Q: What does r2SCAN meta-GGA give for orthorhombic CaCo2AsN (Cmcm)?
A: The electric field gradient (EFG) Vzz at nitrogen nuclei is -1.40 ×10²¹ V/m², the EFG asymmetry (N) is 0.60, the unsigned quadrupole coupling constant (QCC) of N is 0.691 MHz and the highest-frequency N NQR line is 0.622 MHz.

Q: What does r2SCAN meta-GGA give for Zr4Ir2In5 (P2/m)?
A: The unscreened intraband plasma energy is 3.42 eV, the lowest unscreened intraband plasma energy over electric-field directions is 2.14 eV, the lowest plasmon energy ħω_pl is 13.67 eV, the total solar absorptance of an opaque surface is 42 %, the luminous transmittance of a 10 nm thick film is 21 % and the hyperbolic bandwidth is 0.00 eV.

Task: estimate the r2SCAN meta-GGA result for Nd3Pt4 (R-3).
Answer: elastic modulus c11 140 GPa, elastic modulus c12 89.5 GPa, elastic modulus c13 90.8 GPa, elastic modulus c33 171 GPa, elastic modulus c44 31.7 GPa and elastic modulus c14 0.2 GPa

Task: estimate the r²SCAN shifted to the HSE06 gap result for HoB6O9(OH)3 (R3c) (remark: 4f levels left out).
Answer: photon energy at which the direct absorption coefficient reaches 1 μm⁻¹ 8.51 eV, calculated blueshift of the absorption onset from the bandgap 0.54 eV, photon energy at which the direct absorption coefficient reaches 10 μm⁻¹ 8.91 eV, direct absorption coefficient at 589 nm 0.00 per μm and ideal solar cell efficiency for a 0.5 μm thick absorber with direct absorption only 0.0 %

Q: What does r2SCAN meta-GGA give for monoclinic Ca2Pt2In3Ga intermetallic (Cm)?
A: The ρ × λ (worst axis) is 21.2 ×10⁻¹⁶ Ω m².

Task: estimate the r²SCAN+U+rVV10 result for triclinic Cr2AmF12 (chromium americium fluoride) (P-1).
Answer: volume magnetization μ0M 0.54 T

Task: estimate the r²SCAN+U result for monoclinic Co3(P2O7)2 (P21/c).
Answer: energy above hull (E_hull) 42 meV atom⁻¹ and volumetric mass density 3.57 g/cm3

Q: What does r2SCAN meta-GGA give for trigonal TiPt3Zn2 intermetallic (P-3m1)?
A: The V/N is 14.7 A^3/atom.

Q: What does r²SCAN+rVV10 give for AgSn4Se5 (I4/m)?
A: The G-modulus is 22.7 GPa, the E is 60.5 GPa, the transverse contraction ratio is 0.33, the volumetric mass density is 6.46 g/cm3, the bulk modulus (K) is 60.1 GPa and the universal anisotropy factor AU is 1.4.

Q: What does r²SCAN+rVV10 give for monoclinic CsRbTe5 (cesium rubidium telluride) (Cm)?
A: The bulk-to-shear modulus ratio is 1.97, the longitudinal elastic wave velocity (vl) is 2.40 km/s, the shear-wave speed cs is 1.32 km/s, the mean sound velocity vm is 1.48 km/s, the θ_Debye is 128 K and the theoretical minimum κL is 0.24 W/m-K.

Q: What does r2SCAN meta-GGA give for rhombohedral Ca3Rh7B2 (calcium rhodium boride) (R-3m)?
A: The electric field gradient (EFG) Vzz at boron nuclei is -0.67 ×10²¹ V/m², the EFG asymmetry (B) is 0.00, the unsigned quadrupole coupling constant (QCC) of B is 0.658 MHz and the highest-frequency B NQR line is 0.329 MHz.

Q: What does r2SCAN meta-GGA give for rhombohedral Ni3RhPt3 intermetallic (R-3)?
A: The volume magnetization μ0M is 0.61 T and the spin polarization at EF is -52 %.

Task: estimate the r2SCAN meta-GGA result for monoclinic La2C2Te (C2/c).
Answer: La 5d partial density of states at the Fermi level per eV per La atom 0.22, La 4f partial density of states at the Fermi level per eV per La atom 0.050, C 2p partial density of states at the Fermi level per eV per C atom 0.13, Te 5s partial density of states at the Fermi level per eV per Te atom 0.001 and Te 5p partial density of states at the Fermi level per eV per Te atom 0.030

Task: estimate the r2SCAN meta-GGA result for Ag4AuIn (Cmmm).
Answer: E_form -0.08 eV per atom

Task: estimate the r²SCAN+U result for CrHfSnO6 (P-31c).
Answer: Cr atomic magnetic moment μ(Cr) 1.75 Bohr magnetons

Task: estimate the r2SCAN meta-GGA result for tetragonal Zr4RhAl intermetallic (I422).
Answer: CIELAB lightness L* 79, a* coordinate in CIELAB color space 3, CIE 1976 b* coordinate 0.00 and C*ab 3

Task: estimate the r2SCAN meta-GGA result for tetragonal La2RuIrB2N2 (P-4m2).
Answer: mean Bader effective charge QB of La 1.78 e, mean Bader effective charge QB of Ru -0.26 e, mean Bader effective charge QB of Ir -0.79 e, mean Bader effective charge QB of B 0.74 e and mean Bader effective charge QB of N -2.00 e

Q: What does r2SCAN meta-GGA give for monoclinic Pd4Pt2In intermetallic (C2/m)?
A: The plasma energy ħω_p is 3.81 eV, the root-mean-square Fermi velocity is 3.30 ×10⁵ m/s, the ρ·λ is 13.2 ×10⁻¹⁶ Ω m², the minimum unscreened plasma frequency is 3.62 eV, the largest principal plasma frequency is 4.00 eV and the resistivity × MFP along the best axis is 11.2 ×10⁻¹⁶ Ω m².

Task: estimate the r²SCAN+U result for monoclinic ZnMnCr2F8 (zinc manganese chromium fluoride) (C2/m).
Answer: E_form -2.72 eV per atom

Task: estimate the r2SCAN meta-GGA result for monoclinic Ag2CuInF6 (silver copper indium fluoride) (P21/c).
Answer: electric field gradient (EFG) Vzz at indium nuclei 3.30 ×10²¹ V/m², EFG asymmetry (In) 0.21, unsigned quadrupole coupling constant (QCC) of In 61.6 MHz and highest-frequency In NQR line 10.2 MHz

Q: What does HSE06 hybrid DFT give for Ba4GdCo3O12 (Cm)?
A: The calculated minimum direct energy gap is 1.93 eV.

Q: What does r²SCAN+rVV10 shifted to the HSE06 gap give for orthorhombic RbF·2H2O (Pmc21)?
A: The n∞ is 1.39, the electronic contribution to the dielectric constant is 1.93, the refractive index at a wavelength of 589 nm is 1.40, the birefringence in the long-wavelength limit is 0.005, the birefringence Δn at 589 nm is 0.005 and the reciprocal dispersive power is 92.

Q: What does r²SCAN+rVV10 give for Sr5YSe6 (C2/m)?
A: The calculated Eg is 0.00 eV.

Task: estimate the r2SCAN meta-GGA result for orthorhombic YRhGe3 (yttrium rhodium germanide) (Pmn21).
Answer: mean Bader effective charge QB of Y 1.71 e, mean Bader effective charge QB of Rh -0.93 e and mean Bader effective charge QB of Ge -0.26 e